DFT results

PBE run on In3GaN4 [Pm], +0.75% biaxial strain in the (001) plane finished: V/N = 15.1 Å^3/atom